Calculated properties

InZnAu4Sr (I-4m2) by r2SCAN -> average volume per atom 20.2 Å3/atom
Al2Na2TeS3 (C2) by r²SCAN+rVV10 -> formation energy -1.25 eV per atom
MoSc3C3 (Cmcm) by r2SCAN (remark: metallic, and in good metals electrons carry most of the heat) -> bulk-to-shear modulus ratio 1.71, speed of longitudinal sound waves 7.26 km/s, shear-wave speed c_s 4.16 km/s, mean sound speed 4.63 km/s, Debye temperature T_D 571 K, minimum lattice contribution to the thermal conductivity 1.5 W/(m·K)
AlPd5Mg (P4/mmm) by r2SCAN -> spectral reflectance R(λ) at 450 nm 54 %, spectral reflectance R(λ) at 550 nm 57 %, spectral reflectance R(λ) at 633 nm 56 %, spectral reflectance R(λ) at 650 nm 56 %
Sn3FeCu2S8 (R-3m) by HSE06 -> calculated minimum direct band gap 1.17 eV
SrNiC2O6 (R-3) by r²SCAN+U -> shear modulus G 37.0 GPa, Young's modulus E 98.7 GPa, Poisson's ratio 0.33, D_calc 3.89 g/cm³, bulk modulus 93.1 GPa, universal elastic anisotropy index 2.6
RhTl2F6 (P-3m1) by r²SCAN shifted to the HSE06 gap -> ordinary refractive index at 589 nm 2.05, refractive index along the c axis at 589 nm 2.09
Al2MgSi6O16 (P1) by r²SCAN + spin-orbit coupling -> spin-orbit-induced spin splitting in the valence band 3 meV, spin-splitting energy ΔE (CB) 0.00 meV
In4La3 (Cmcm) by r2SCAN -> spectral reflectance R(λ) at 450 nm 48 %, spectral reflectance R(λ) at 550 nm 53 %, spectral reflectance R(λ) at 633 nm 55 %, spectral reflectance R(λ) at 650 nm 55 %
TlSc2F7 (Cmmm) by r²SCAN shifted to the HSE06 gap -> threshold energy for direct absorption of 1 per micrometer 6.90 eV, calculated excess of the optical onset over the energy gap 0.71 eV, threshold energy for direct absorption of 10 per micrometer 7.21 eV, optical absorption coefficient for vertical transitions at a wavelength of 589 nm 0.00 per μm, ideal PCE at 0.5 μm absorber thickness (direct transitions only) 0.0 %
Zn4Ir4Sr3 (I-43m) by r2SCAN -> intraband plasma frequency 0.88 eV, v_F,rms 3.19 ×10⁵ m/s, λ × ρ_0 206 ×10⁻¹⁶ Ω m²
Zn2CuPtBa4 (P-6m2) by r²SCAN+rVV10 -> logarithmic volume derivative of the magnetic moment -6.44, bulk modulus 14.1 GPa
Al3Cu2FeZrHf2 (Amm2) by r2SCAN -> closest Cu–Al contact distance 2.48 Å, closest Fe–Al contact distance 2.54 Å, closest Hf–Fe contact distance 2.63 Å, closest Zr–Fe contact distance 2.67 Å
La3Ga2Ge3 (I4cm) by r2SCAN -> average volume per atom 24.6 Å3/atom
SnInAg2Se4 (Pmn2_1) by r²SCAN+rVV10 -> average volume per atom 28.1 Å3/atom
Cu3Ni2La2 (C2/m) by r2SCAN -> lightness in the CIE L*a*b* color space 79, CIE 1976 a* coordinate -1, colour coordinate b* 1, CIELAB chroma C* 1
Cu2FeIrO4 (P-3m1) by r²SCAN+U shifted to the HSE06 gap -> ordinary refractive index at 589 nm 2.94, refractive index along the c axis at 589 nm 2.73
C15H13N3O5SZn (P-1) by r²SCAN+rVV10 -> mean N Bader volume 13.3 Å³, mean H Bader volume 5.2 Å³, mean Zn Bader volume 10.5 Å³, mean C Bader volume 10.0 Å³, mean O Bader volume 17.2 Å³, mean S Bader volume 3.5 Å³
TiZrCSb (P-3m1) by r2SCAN -> interband ε_2 at 3 eV 13, interband ε_2 at 5 eV 11
Co3Fe2Ge (P-3m1) by r2SCAN -> Fe 3d PDOS at E_F (states/eV/Fe atom) 0.19, Co 3d PDOS at E_F (states/eV/Co atom) 0.12, Ge 4s PDOS at E_F (states/eV/Ge atom) 0.037, Ge 4p PDOS at E_F (states/eV/Ge atom) 0.21
CuNiScSi2 (I-4m2) by r2SCAN -> Sc 3d PDOS at E_F (states/eV/Sc atom) 0.55, Ni 3d PDOS at E_F (states/eV/Ni atom) 0.44, Cu 3d PDOS at E_F (states/eV/Cu atom) 0.12, Si 3p PDOS at E_F (states/eV/Si atom) 0.24
ZnTcF6 (R-3) by r2SCAN -> net magnetic moment μ 0.38 μB/atom
LiGaCl4 (P21/c) by r²SCAN shifted to the HSE06 gap -> n(0) 1.68, electronic contribution to the dielectric constant 2.82, refractive index n (λ = 589 nm) 1.70, birefringence Δn at long wavelengths 0.035, Δn at 589 nm 0.038, Abbe number 45
Zr6C4Sb (Cmcm) by r2SCAN -> interband ε_2 averaged over 800–2500 nm 29
Zn3Ca2 (Cmcm) by r2SCAN -> bandwidth of hyperbolic dispersion 0.00 eV, interband ε_2 averaged over 800–2500 nm 31
Th3Sb4 (I-43d) by r²SCAN+rVV10 -> bulk-to-shear modulus ratio 1.81, speed of longitudinal sound waves 3.96 km/s, shear-wave speed c_s 2.23 km/s, mean sound speed 2.48 km/s, Debye temperature T_D 238 K, minimum lattice contribution to the thermal conductivity 0.49 W/(m·K)
SrPdAgSb2 (I-4m2) by r²SCAN+rVV10 -> mean Sr Bader volume 20.3 Å³, mean Pd Bader volume 22.9 Å³, mean Ag Bader volume 21.2 Å³, mean Sb Bader volume 29.0 Å³
SnGaSc4C2 (P-6m2) by r2SCAN -> occupied Sn 5s band center relative to the Fermi level -7.03 eV, 5p-projected electron count per Sn site in the occupied bands 2.9, 2p-projected electron count per C site in the occupied bands 3.5, occupied C 2p band center relative to the Fermi level -1.98 eV
CaIrZn3 (P4/nmm) by r2SCAN -> interband ε_2 at 3 eV 9.0, interband ε_2 at 5 eV 6.0
Zr2Ti3Ru (R-3m) by r2SCAN -> formation energy -0.29 eV per atom
inverse spinel CuFe2O4 (Imma) by r²SCAN+U -> shear modulus G 65.9 GPa, Young's modulus E 176 GPa, Poisson's ratio 0.34, D_calc 5.36 g/cm³, bulk modulus 178 GPa, universal elastic anisotropy index 0.42; vs lab value: CuFe2O4 (phase not stated): Young's modulus 150 GPa (298 K, approximate); CuFe2O4 (spinel): density 5.42 g/cm³ (293 K)
Pd9YLa2 (P4/mmm) by r2SCAN (remark: metallic, and in good metals electrons carry most of the heat) -> bulk-to-shear modulus ratio 2.48, speed of longitudinal sound waves 4.34 km/s, shear-wave speed c_s 2.22 km/s, mean sound speed 2.49 km/s, Debye temperature T_D 282 K, minimum lattice contribution to the thermal conductivity 0.71 W/(m·K)